crystal; space group; theory; total magnetic moment per atom [μB/atom]
LiAlSiS4; I222; HSEsol; 0.00